First-principles data

r²SCAN+U and HSE06 run on Sr3CrTi2O9 [C2/m] finished: optical dielectric constant = 5.49, n = 2.34, birefringence δ = 0.112, reflectance R (hν < Eg) = 0.162, high-frequency polarizability α∞ = 25.1 Å³ per formula unit, max. polar LO freq. = 838 cm⁻¹
DFT-HSE06 run on cubic HfOS (hafnium oxysulfide) [P2_13] finished: optical dielectric constant = 6.17, n = 2.48, birefringence δ = 0.000, reflectance R (hν < Eg) = 0.181, high-frequency polarizability α∞ = 6.92 Å³ per formula unit
r²SCAN and HSE06 run on triclinic Cu5O2(AsO4)2 [P-1] finished: optical dielectric constant = 3.93, ionic dielectric constant = 5.53, n = 1.98, birefringence δ = 0.180, reflectance R (hν < Eg) = 0.108, high-frequency polarizability α∞ = 23.1 Å³ per formula unit
DFT-HSE06 run on monoclinic YScW2N6 [C2/c] finished: optical dielectric constant = 6.18, n = 2.49, birefringence δ = 0.152, reflectance R (hν < Eg) = 0.182, high-frequency polarizability α∞ = 22.7 Å³ per formula unit
r²SCAN and r²SCAN+rVV10 run on orthorhombic RbCu2Br3 [Cmcm] finished: optical dielectric constant = 3.59, n = 1.89, birefringence δ = 0.065, reflectance R (hν < Eg) = 0.096, high-frequency polarizability α∞ = 18.0 Å³ per formula unit, max. polar LO freq. = 222 cm⁻¹
DFT-HSE06 run on monoclinic NaScP2O7 (sodium scandium pyrophosphate) [P2_1/c] finished: optical dielectric constant = 2.57, n = 1.60, birefringence δ = 0.014, reflectance R (hν < Eg) = 0.054, high-frequency polarizability α∞ = 11.6 Å³ per formula unit
DFT-HSE06 run on monoclinic BaAg2SnSe2S2 [C2] finished: optical dielectric constant = 6.21, n = 2.49, birefringence δ = 0.230, reflectance R (hν < Eg) = 0.183, high-frequency polarizability α∞ = 31.8 Å³ per formula unit
DFT-HSE06 run on rhombohedral SrCaS2 [R-3m] finished: optical dielectric constant = 4.35, n = 2.09, birefringence δ = 0.002, reflectance R (hν < Eg) = 0.124, high-frequency polarizability α∞ = 12.6 Å³ per formula unit
r²SCAN and r²SCAN+rVV10 run on orthorhombic PbS (lead sulphide) [Cmcm] finished: optical dielectric constant = 12.1, n = 3.48, birefringence δ = 0.662, reflectance R (hν < Eg) = 0.306, high-frequency polarizability α∞ = 9.70 Å³ per formula unit, max. polar LO freq. = 269 cm⁻¹; vs lab value: PbS (Fm-3m): refractive index = 3.88 (at 413.3 nm); PbS (galena, Fm-3m): zone-centre LO phonon = 210 cm⁻¹ (298 K, natural grains in sulfide ore, Raman); PbS (rocksalt, Fm-3m): electronic permittivity = 16.8 (300 K)
DFT-HSE06 run on hexagonal Ba6Nd2Ti4O17 [P6_3/mmc] finished: optical dielectric constant = 3.91, n = 1.98, birefringence δ = 0.049, reflectance R (hν < Eg) = 0.108, high-frequency polarizability α∞ = 55.5 Å³ per formula unit
DFT-HSE06 run on LaMgAl11O19 [P63mc] finished: optical dielectric constant = 3.18, n = 1.78, birefringence δ = 0.006, reflectance R (hν < Eg) = 0.079, high-frequency polarizability α∞ = 30.0 Å³ per formula unit; vs lab value: LaMgAl11O19 (hexagonal, P63/mmc): refractive index = 1.769 (single crystal, in the basal plane)
r²SCAN+U and HSE06 run on monoclinic Ca2NbWO6 [P2_1/c] finished: optical dielectric constant = 7.29, ionic dielectric constant = 15.7, n = 2.70, birefringence δ = 0.059, reflectance R (hν < Eg) = 0.211, high-frequency polarizability α∞ = 19.8 Å³ per formula unit
r²SCAN and r²SCAN+rVV10 run on rock-salt caesium chloride [Fm-3m] finished: optical dielectric constant = 2.37, ionic dielectric constant = 2.68, n = 1.54, birefringence δ = 0.000, reflectance R (hν < Eg) = 0.045, high-frequency polarizability α∞ = 6.20 Å³ per formula unit; vs lab value: refractive index = 1.543 (rock-salt, at 486 nm, high-temperature phase); CsCl (Pm-3m): electronic permittivity = 2.67
DFT-r2SCAN run on rhombohedral SrCa2WO6 [R3] finished: optical dielectric constant = 3.78, ionic dielectric constant = 10.6, n = 1.94, birefringence δ = 0.030, reflectance R (hν < Eg) = 0.103, high-frequency polarizability α∞ = 16.3 Å³ per formula unit
DFT-HSE06 run on NiMnV2O7 [C2] finished: optical dielectric constant = 4.85, n = 2.20, birefringence δ = 0.060, reflectance R (hν < Eg) = 0.141, high-frequency polarizability α∞ = 18.0 Å³ per formula unit
r²SCAN and PBEsol+U run on hexagonal AgAuCr2Se4 [P-6m2] finished: optical dielectric constant = 11.4, ionic dielectric constant = 0.99, n = 3.38, birefringence δ = 0.037, reflectance R (hν < Eg) = 0.295, high-frequency polarizability α∞ = 33.6 Å³ per formula unit